DFT results

cubic TlEr in Pm-3m, no. 221 | DFT (r2SCAN) | density of states within about 0.4 eV of the Fermi level 2.457 states/eV per atom | spin polarisation near the Fermi level -75.97 % | largest spin moment on one atom 2.768 μB
rhombohedral GaNiPdBa in R3m, no. 160, indium substitutional on palladium, 1 in 8 | DFT (LDA) | density of states within about 0.4 eV of the Fermi level 0.596 states/eV per atom